DFT results

Formula, Space group, Case, Method, Remark, Ionization energy [eV]
thorium nitride iodide (ThNI), P4/nmm, "sheet, 2L", r2SCAN+D3(BJ), -, 6.18
KNaLaNbO5, P4/nmm, "(100) surface, 5.8 Å film", DFT-PBEsol, -, 5.14
AsP, P3m1, "sheet, 1 monolayer", DFT (LDA), doubtful, 6.08
Na4SnSe4, P-421c, "(101) surface, 10.8 Å film", DFT (LDA), -, 4.63
AgZn2GaO4, I-42m, "(100) surface, 7.2 Å film", DFT-PBEsol, -, 6.82
CsRb4I5, Immm, "(100) surface, 7.8 Å film", DFT-HSE06, -, 5.70
barium magnesium fluoride (BaMgF4), Cmcm, "(010) face, thickness t = 7.2 Å", DFT-r2SCAN, -, 8.70
BeHgZn3Te5, Imm2, "(100) face, thickness t = 6.4 Å", DFT-PBEsol, -, 4.90
CdHgTe2, P21/c, "sheet, 3 layers", DFT (LDA), -, 5.20
Pb2CdO2I2, C2/m, "sheet, 2L", HISS, -, 6.46
GdCuO2, -, "(11-20) film, thickness: approx. 7 Å, indexing: ordered cell, substitution: Co for outermost Gd", DFT-r2SCAN, -, 5.25
rhodium(III) bromide (RhBr3), -, "S substitutional on Br (S_Br) in a sheet, sublattice concentration 1/24", DFT-HSE06, doubtful, 7.13